Simulation summary

borophosphosilicate glass with three B and two P to 14 Si (modelled as Si28B6P4O75), reaction P=O + NH3 → P(NH2)-OH of one molecule with one P=O bond, at one 1.46 Å bond picked for a low product, with the attacked P bonded to 4 O, and the double bond's O to 1 P
functional: PBE0-D3(BJ) on r2SCAN+rVV10 geometries
remark: the same calculation in r2SCAN+rVV10 missed its lab check on reaction energies; the glass is a bond-switching model; other bonds change too
Δ<sub>r</sub>E relative to the infinitely separated molecule and glass, negative if exoergic: -0.24 eV

S-decorated Σ9 (114)[1-10] symmetric tilt grain boundary in bcc Mo, interstitially segregated, 2.37 solute atoms per square nanometre
functional: DFT-r2SCAN
nearest-neighbour S–Mo spacing (minimum): 2.37 Å
net atomic charge of the S solute from Bader analysis: -1.15 e
increase in normal expansion over the pure, solute-free grain boundary: 0.25 Å

ScAl7N8 (Cm), Ga on Al's site, an ordered alloy, on the 2a site with 4 N neighbours at a mean 1.91 Å, in the growth that favours it most, with chemical potentials relative to the elements of 0 eV for Ga and -1.96 eV for Al
functional: r2SCAN with HSE06 band edges
remark: the host itself is unstable; the chemical potentials are unsure; not checked against measurements
formation energy E<sub>f</sub> of the defect with charge 0 for a Fermi level at the top of the valence band: -0.01 eV
formation energy E<sub>f</sub> of the defect with charge -1 for a Fermi level at the top of the valence band: 5.57 eV
formation energy E<sub>f</sub> of the defect with charge -2 for a Fermi level at the top of the valence band: 11.02 eV
energy of defect formation with the Fermi level at the gap centre: -0.01 eV

amorphous SiO<sub>2</sub> surface with Si-CH<sub>3</sub> species at an areal density of 4.1 nm⁻², C atom (bonded to 3 H and C; C-C 1.50 Å) of intact adsorbed AlMe2(OiPr), adsorption density 0.69 nm⁻²
functional: r2SCAN ΔSCF on r2SCAN+rVV10 geometries
remark: its lab check passed, but had no case like this; one small patch, and a learned potential made the glass
binding energy E<sub>b</sub> of the carbon 1s level with respect to the vacuum level of the surface without adsorbates (calibrated to one measured line): 289.44 eV

non-crystalline In-Ga oxide of metal composition In:Ga = 1:5, O atom (neighbours Ga at 1.83 Å (which has 3 O), Ga at 1.84 Å (4 O), In at 2.16 Å (5 O); 3.55 Å from the defect) at an O vacancy holding one H (charge 0; as H on metal; the missing O was bonded to 3 Ga; nearest metals Ga at 1.8 Å, Ga at 2.0 Å, Ga at 2.7 Å, Ga at 3.1 Å and Ga at 3.4 Å)
functional: HSE06 on r2SCAN geometries
remark: a learned potential made the glass; this form is never the stable one in HSE06
integrated s spin density within the atom's PAW sphere: 0.010 electrons
p spin population ρ<sub>p</sub> inside the atom's PAW sphere: 0.058 electrons

SnF4(001), reaction Sn* + F* + Si(CH3)3(OCH3)(g) → Sn(OCH3)* + SiF(CH3)3(g) at a top Sn atom (originally bonded to 6 F), 1.65 nm² cell
functional: HSE06-D3(BJ)//r2SCAN+rVV10
remark: not checked against measurements
reaction energy of ligand uptake: -0.49 eV

GaN (P63mc), ordered alloy with Al on 1 of 6 Ga sites, wurtzite structure, neutral Ga5AlN6 cell of symmetry P31m, in tension along [0001], other stresses relaxed
functional: DFT-PBEsol
true tensile stress at 1% strain: 3.45 GPa
true tensile stress at 2.5% strain: 8.60 GPa
true tensile stress at 5% strain: 16.8 GPa
true tensile stress at 7.5% strain: 24.2 GPa
true tensile stress at 10% strain: 30.2 GPa
true tensile stress at 12.5% strain: 34.2 GPa

neutral Ar atom interacting with a neutral Hf atom in vacuum, collision: head-on, energy: CM frame, electronic state: lowest found
functional: scalar-relativistic CCSD(T)
remark: not checked against measurements; lacks spin-orbit coupling, which matters here
r<sub>min</sub>(E = 1 eV): 2.379 Å
r<sub>min</sub>(E = 3 eV): 2.037 Å
r<sub>min</sub>(E = 10 eV): 1.706 Å
r<sub>min</sub>(E = 30 eV): 1.402 Å
r<sub>min</sub>(E = 100 eV): 1.086 Å

SrAu<sub>2</sub>Ga<sub>2</sub> (P4/nmm), cell and coordinates from the r²SCAN meta-GGA
functional: LAK
ballistic conductance per unit area across the (001) plane: 0.295 ×10¹⁵ S/m²
ballistic conductance per unit area across the (100) plane: 0.636 ×10¹⁵ S/m²
ballistic conductance per unit area across the (110) plane: 0.597 ×10¹⁵ S/m²
ballistic conductance per unit area across the (101) plane: 0.608 ×10¹⁵ S/m²
ballistic conductance per unit area across the (111) plane: 0.584 ×10¹⁵ S/m²

bare Ta(110) slab, O atom (in C2H3O; bonded to C, and to 3 Ta of the surface) of reacted acetic acid (split into C2H3O (on Ta) and OH (on Ta)), adsorption density 0.81 nm⁻²
functional: r2SCAN+rVV10
remark: other products may be lower
d_O-C: 1.47 Å
min. O-Ta bond length (to surface): 2.14 Å
max. O-Ta bond length (adsorbate-substrate): 2.31 Å
z coordinate relative to the highest non-hydrogen atom of the slab without adsorbate: 1.3 Å

OH-functionalized Si(100)-(2×1) with one OH/H pair on each dimer, identically oriented throughout the row, reaction O-H* + AlCl3 → O-AlCl2* + HCl (first ligand exchange), A<sub>cell</sub> = 1.18 nm²
functional: HSE06-D3(BJ)//r2SCAN+rVV10 with a CCSD(T) cluster correction
remark: not checked against measurements
initial-state adsorption energy ΔE<sub>ads</sub> (negative if energetically favourable): -2.05 eV
net energy change from isolated reactants to isolated products: -1.24 eV
reaction energy ΔE<sub>r</sub> before product desorption, referenced to the separated reactants: -1.68 eV
volatile by-product desorption energy: 0.44 eV

neutral H atom interacting with a neutral Si atom in vacuum, lowest-energy spin-unrestricted solution found
functional: scalar-relativistic r2SCAN
⟨S²⟩ at 0.25 Å: 3.75
⟨S²⟩ at 0.3 Å: 3.75
⟨S²⟩ at 0.35 Å: 3.75
⟨S²⟩ at 0.4 Å: 3.75
⟨S²⟩ at 0.45 Å: 3.75
⟨S²⟩ at 0.5 Å: 3.75